Simulation summary

Q: What does DFT-r2SCAN give for Ag2Zn5Al in I4/mmm (started as I4mm)?
A: The theoretical bandgap is 0.00 eV.

Task: estimate the OFR2 result for In4Bi in P-3m1.
Answer: mean atomic volume 27.0 Å³/atom

Q: What does DFT-PBEsol give for TlLi2BiCl6 in R-3 (at 2 GPa)?
A: The mean atomic volume is 25.7 Å³/atom.

Task: estimate the DFT-r2SCAN result for NiPd<sub>5</sub>Ge<sub>4</sub> in Pm.
Answer: unit-cell edge length a 6.559 angstrom, b-axis length 3.237 angstrom, c-axis length 7.332 angstrom, volumetric mass density 9.402 g/cm3, ⟨d<sub>NN</sub>⟩ 2.445 angstrom and β (conventional cell) 90.93 °